First-principles data

We ran DFT-r2SCAN on a (0001) slab of Nb₃Te₄ (space group P6₃/m, No. 176) (7.3 Å film) (remark: doubtful: it includes the strain energy of another functional's geometry) and found that its surface energy is 0.8 J/m².
We ran rigid-ion Morse (force field) on a (001) slab of gamma-lithium iron(III) oxide (8.4 Å film) (remark: not the ground state) and found that its surface energy is 2.2 J/m².
When a (010) slab of KSb (space group P2₁/c, No. 14) (7.1 Å film) is calculated with PBE+D3 (remark: doubtful: it includes the strain energy of another functional's geometry), the surface energy is 0.4 J/m².
When the (11-20) surface of CaZn2Sb2 (space group P-3m1) (8.8 Å film) is calculated with PET-OMat-S (machine-learned potential), the surface energy is 0.4 J/m².
We ran DFT-PBE on a (010) slab of TiMo₂ (space group Fmmm, No. 69) (4.6 Å film) and found that its surface energy is 2.4 J/m².
When a (101̄1) slab of AlB2-type scandium diboride (10.7 Å film) is calculated with MACE-MPA-0 (machine-learned potential), the surface energy is 2.4 J/m².
We ran DFT-r2SCAN on the (11-20) surface of InGaTe2 (space group R-3m) (4.2 Å film) (remark: doubtful: it includes the strain energy of another functional's geometry) and found that its surface energy is 0.1 J/m².
We ran DFT-PBE on a (112̄0) slab of wurtzite indium phosphide (space group P6₃mc, No. 186) (14.7 Å film) and found that its surface energy is 0.5 J/m². Measurements on InP (F-43m) find a surface energy of 0.86 J/m² ((110) face, fracture surface energy).
We ran PET-MAD-S 1.6 (machine-learned potential) on a (101̄0) slab of wurtzite indium antimonide (8.0 Å film) and found that its surface energy is 0.4 J/m².
We ran DFT-PBEsol on a (112̄0) slab of TiCrC₂ (space group R3̄m, No. 166) (8.8 Å film) (remark: doubtful) and found that its surface energy is 3.1 J/m².
When a (110) slab of rutile titanium dioxide (space group P4₂/mnm, No. 136) (6.5 Å film) is calculated with PBEsol+U (remark: doubtful: it includes the strain energy of another functional's geometry), the surface energy is 0.7 J/m². In the lab, TiO2 (rutile, P42/mnm) shows a mean surface energy of 2.2 J/m² (anhydrous surface).
When the (11-20) surface of YSeH (space group P-6m2) (5.7 Å film) is calculated with PW91, the surface energy is 1.1 J/m².
When a (010) slab of ScZrGa₂Ge₂ (space group Amm2, No. 38) (5.8 Å film) is calculated with DFT-r2SCAN, the surface energy is 1.2 J/m².
We ran DFT-r2SCAN on a (100) slab of Fe₂AlB₂ MAB phase (7.2 Å film) (remark: doubtful: it includes the strain energy of another functional's geometry) and found that its surface energy is 3.2 J/m².
When a (111) slab of CaF2-type cobalt disilicide (6.2 Å film) is calculated with DFT-PBE (remark: doubtful: it includes the strain energy of another functional's geometry), the surface energy is 1.4 J/m².
When a (001) slab of ScAlO₃ (scandium aluminate) (space group C2/m, No. 12) (11.5 Å film) is calculated with DFT-PBEsol (remark: doubtful: it includes the strain energy of another functional's geometry), the surface energy is 1.7 J/m².